[PBE0-D3(BJ)/SMD//B3LYP-D4] aqueous cleavage of the Si-O bond of Si(OH)2(O⁻)-OSiH3 (a cluster model of SiO2 in an alkali) by H3PO4, associative pathway, 3 additional explicit waters, etchant concentration 1 mol/L (remark: this method missed its lab check; the change with temperature is unreliable): log10 of the Eyring rate constant per bond (s⁻¹) at 80 °C and 1 M etchant = 2.5, log10 of the Eyring rate constant per bond (s⁻¹) at 160 °C and 1 M etchant = 4.1